[ωB97M-V//r2SCAN+rVV10] LiF(100), reaction Li* + F* + CH3SH(g) → Li(SCH3)* + HF(g) at a top Li atom (originally bonded to 5 F), 1.18 nm² cell (remark: not checked against measurements): reaction energy of the ligand's uptake = 1.51 eV
[r2SCAN+rVV10] F-covered bixbyite Y2O3(111) with 3.1 F atoms per nm², reaction Y* + F* + SiI4(g) → YI* + SiFI3(g) at a top Y atom (originally bonded to 3 O and 3 F), 1.94 nm² slab cell (remark: not checked against measurements; a state may be metastable): reaction energy of the ligand's uptake = -0.50 eV